First-principles data

Within HSE06-D3(BJ)//r²SCAN+rVV10, the reaction N-GaEt2* + NH3 → N-GaEt(NH2)* + C2H6 (co-reactant's ligand exchange; following N-H* + GaEt3 → N-GaEt2* + C2H6; the grafted Ga is bonded to one N and one NH2 of the surface) on β-Si$_3$N$_4$(0001) with mixed NH$_2$ (6.0 per nm²) and NH (6.0 per nm²) termination (1.50 nm² cell) (remark: not checked against measurements) is found to have a pre-reaction adsorption energy, negative when bound of -0.44 eV, an energy of the separated products relative to the separated reactants of -0.66 eV, a ΔE$_{rxn}$ from the separated reactants to the separated products, at the most favourable site found of -0.79 eV, a reaction energy to the adsorbed product state, referenced to the separated reactants, before desorption of -0.90 eV and an energy of desorption of the gaseous product of 0.24 eV.
The reaction SiH3CH3(g) → SiH2CH3* + H* (dissociative adsorption) at two neighbouring rebonded atoms at a step's foot (bare Si and bare Si) on 2×1-reconstructed Si(001) with rebonded SB steps, otherwise H-terminated (4.73 nm² cell) was studied in rev-vdW-DF2//r²SCAN+rVV10 (remark: not checked against measurements), where its pre-reaction adsorption energy, negative when bound equals -0.53 eV and its overall reaction energy, from the separated reactants to the product equals -2.52 eV.